Computed values

Ca5Sb2Te2 (space group Cmce) was studied in DFT-r2SCAN, where its shear elastic modulus equals 23 GPa and its modulus of elasticity equals 58 GPa. Within r2SCAN+U, Li4CoMn3(PO4)4 (space group Pm) is found to have a shear elastic modulus of 48 GPa and a modulus of elasticity of 123 GPa. Within DFT-r2SCAN, potassium pentafluoroaluminate (space group P4/mmm) is found to have a shear elastic modulus of 18 GPa and a modulus of elasticity of 46 GPa. ZnSb4O9 (space group P2/c) was studied in DFT-r2SCAN, where its shear elastic modulus equals 43 GPa and its modulus of elasticity equals 111 GPa. Within DFT-r2SCAN, CsDyO2 (space group P63/mmc) is found to have a shear elastic modulus of 45 GPa and a modulus of elasticity of 115 GPa. Al2SiS (space group I-42d) was studied in DFT-r2SCAN, where its shear elastic modulus equals 38 GPa and its modulus of elasticity equals 98 GPa. Fe2Ni (space group Cmcm) was studied in DFT-r2SCAN, where its shear elastic modulus equals 67 GPa and its modulus of elasticity equals 179 GPa. Within DFT-r2SCAN, Sr3P14 (space group P21/c) is found to have a shear elastic modulus of 15 GPa and a modulus of elasticity of 37 GPa. Within DFT-r2SCAN, LuCu4Be (space group P-6m2) is found to have a shear elastic modulus of 48 GPa and a modulus of elasticity of 127 GPa. TlSr4O5 (space group I4/m) was studied in r2SCAN+rVV10, where its shear elastic modulus equals 52 GPa and its modulus of elasticity equals 132 GPa. Within DFT-r2SCAN, η-Hf3N2 (space group R-3m) is found to have a shear elastic modulus of 151 GPa and a modulus of elasticity of 370 GPa. Within DFT-r2SCAN, Cd2SnSiN4 (space group Pmn21) is found to have a shear elastic modulus of 65 GPa and a modulus of elasticity of 172 GPa.